Simulation summary

- MnFeCo2 [Fm-3m], (100) surface: r²SCAN γ<sub>surf</sub> 2.60 J m⁻²
- Fe<sub>3</sub>Ga<sub>2</sub> [R-3m, No. 166]: r²SCAN formation energy per atom -0.06 eV/atom